r²SCAN+D3(BJ) gives AlGaCO (#6) (remark: doubtful: it includes the strain energy of another functional's geometry) an energy of mixing from Ga2CO and Al2CO in the R3m structure of -12.16 meV/atom.